First-principles data

compound; system; functional; remark; ionisation energy [eV]
Sn4Te3Se; sheet; PBE; -; 4.20
GeBi2Te4; 2D sheet; LAK; -; 5.27
ordered AlSe0.5S0.5; 2D sheet, on the lattice of Ga2SeS; LDA; -; 6.02
HfW2S3Se3; 2D sheet; LDA; doubtful; 5.81
SnMgO2; sheet; PBE+SOC; doubtful; 3.62
AsSbSTe2; sheet, +1% biaxial strain in its plane; PBE+SOC; -; 4.95
PtTe2; 2D sheet; r2SCAN; -; 4.92
ordered Mo0.5W0.5S1.5Se0.5; 2D sheet; PBEsol; doubtful; 5.85
ordered GeS1.5Se0.5; 2D sheet; r2SCAN; doubtful; 6.37
ordered GaSe0.25S0.75; 2D sheet, +1.6% uniaxial strain in its plane, at right angles to a shortest lattice vector, other dimensions held; HSE06@PBE; doubtful; 6.57
CrOBr; sheet, -1.5% biaxial strain in its plane; r2SCAN; -; 5.72
MoSe2; sheet, +3% biaxial strain in its plane; PBEsol; -; 5.51
ordered W0.5Mo0.5Se1.5Te0.5; 2D sheet, -0.75% uniaxial strain along a shortest lattice vector; PBE; doubtful; 5.22
In4Se3S; sheet, +0.8% biaxial strain in its plane; HSE06@PBE; doubtful; 6.37
SnSSe; 2D sheet; r2SCAN; -; 6.51
ordered Hf0.75Zr0.25Se2; 2D sheet; PBE; -; 5.58